DFT results

rutile SnO2, In on the Sn site paired with In on the Sn site, ground-state configuration in each charge state by DD-r2SCAN (remark: the supercell may bias an open shell's anisotropy; not checked against measurements) => slope of the formation energy with tensile biaxial strain in the (001) plane (charge 0) -161 meV/%, slope of the formation energy with tensile strain under uniaxial stress along [100] (charge 0, minimum over orientations) -35 meV/%, slope of the formation energy with tensile strain under uniaxial stress along [100] (charge 0, maximum over orientations) -29 meV/%
alpha-quartz SiO2 (space group P3221), Ge on Si's site next to N on O's site, in its lowest form at each charge by HSE06 (remark: the supercell may bias an open shell's anisotropy; not checked against measurements) => slope of the formation energy with tensile biaxial strain in the (001) plane (charge +1, Fermi level at the valence band top) -5 meV/%, slope of the formation energy with tensile strain under uniaxial stress along [100] (charge +1, Fermi level at the valence band top, minimum over orientations) -18 meV/%, slope of the formation energy with tensile strain under uniaxial stress along [100] (charge +1, Fermi level at the valence band top, maximum over orientations) 6 meV/%